Computed values

We ran RPBE on Ni3Pr (0001) (R-3m) and found that its RPBE ΔE_ads(*O) is -0.96 eV.
When the (0001) surface of Ti6Ta3Au4C6 (R-3m) is calculated with r2SCAN, the surface formation energy is 0.91 J m⁻².
We ran r2SCAN on Pd2Rb (Fd-3m) and found that its ΔHf is 0.06 eV atom⁻¹.
When Au4IrPd11Sb4Sn12 (1 1 -1) (Cm) is calculated with r2SCAN, the surface formation energy is 0.89 J m⁻².
When a Ge-on-P antisite in BrGeP (Pnma) is calculated with the study of a defect (r2SCAN+rVV10, along one configuration coordinate), the defect emission linewidth (FWHM) at room temperature is 0.41 eV and the HR factor of the defect is 29.2.
We ran PBEsol on N5Ti6 (1 0 -1) (C2/m) and found that its surface formation energy is 1.77 J m⁻².
We ran r2SCAN on CCuHf2S2 (P3m1) and found that its net magnetic moment μ is 0.00 Bohr magnetons per atom.
When MgPdTeO6 (P42nm) is calculated with r2SCAN, the compression modulus is 187 GPa.
When N6Sc2Th3 (C2/m) is calculated with r2SCAN, the net magnetic moment μ is 0.00 Bohr magnetons per atom.
We ran r2SCAN on Ac3S4 (3 1 0) (I-43d) and found that its surface formation energy is 0.72 J m⁻².
We ran HSE06 (on a learned potential's structures, which DFT didn't relax again where its forces were small, with any size correction from that potential's own relaxations, and in HSE06's lattice) on perovskite calcium manganite (Pnma) (ion: H, by: interstitial, directions: 3) and found that its 3D migration barrier of interstitial H (HSE06) is 0.43 eV.
When the O vacancy in ClCu3O (Cmme) is calculated with the study of a defect in HSE06 (with r2SCAN+rVV10's lattice and size correction), the HSE06 acceptor ionisation energy of the defect, measured from the top of the valence band is 2.13 eV and the energy distance from the O vacancy's deepest charge transition level to the closer band edge with the HSE06 hybrid functional is 0.15 eV.